formula  symmetry  case  functional  result
Hf₂Ru₂AsP  P6̄  biaxial ε∥ = +1%, (0001) plane  LDA  mean density of states in a window of roughly ±0.4 eV centred on EF 0.526 states/eV per atom; strain energy 3.158 meV/atom; direction-averaged in-plane stress σip (positive for tension) 3.432 GPa
BaNi₂GeAs  C2/m  ordered C2/m structure with 44% unlike-atom pairs  LAK  mean density of states in a window of roughly ±0.4 eV centred on EF 0.580 states/eV per atom
Na₄Cr₄PAs₃  Pmm2  uniaxial [001] strain of +2.4%, laterally clamped  PBE  mean density of states in a window of roughly ±0.4 eV centred on EF 0.520 states/eV per atom; spin polarization around the Fermi energy -11.25 %; maximum spin magnetic moment on a single atom 2.293 Bohr magnetons
HfWN2  P-6  -2.25% biaxial strain in the (0001) plane, other dimensions held  PBE  mean density of states in a window of roughly ±0.4 eV centred on EF 0.144 states/eV per atom; strain energy 26.98 meV/atom; direction-averaged in-plane stress σip (positive for tension) -17.10 GPa